With MACE-MPA-0 (machine-learned potential), we obtain for YNpH4 (space group P4/mmm) an elastic Debye temperature of 340.6 K. With GGA-PBEsol, we obtain for the (11-20) surface of Sc4Pd2AuIn (space group R-3m) (4.7 Å film) a calculated band gap of 0.00 eV.